Calculated properties

Task: estimate the r²SCAN+rVV10 result for an N atom (in C12H29N3Ta; bonded to C and Ta, and to Zr of the surface) of reacted Ta(NtBu)(NEt2)3 (split into C12H29N3Ta (on O and Zr) and C4H10N (on Zr)) on ZrO2(-111) (monoclinic, clean surface) (adsorbed at an areal density of 0.56/nm²) (remark: other products may be lower).
Answer: internuclear distance of the nitrogen-carbon bond 1.46 Å, internuclear distance of the nitrogen-tantalum bond 1.85 Å, r(N_ads–Zr_surf) 2.54 Å and height above the topmost non-hydrogen atom of the adsorbate-free surface 1.7 Å

Q: What does r²SCAN+rVV10 give for an N atom (in C4H12NSi; bonded to 2 C and Si) of the adsorbed product of the step SiH2(NEt2)2 → SiH2(NEt2)* + NEt2* on bare Ge(100), with buckled dimers (p(2×2)) (coverage 0.78 per nm²) (remark: the product may have lower forms)?
A: The internuclear distance of the nitrogen-carbon bond is 1.46 Å, the internuclear distance of the nitrogen-silicon bond is 1.72 Å and the height above the topmost non-hydrogen atom of the adsorbate-free surface is 2.5 Å.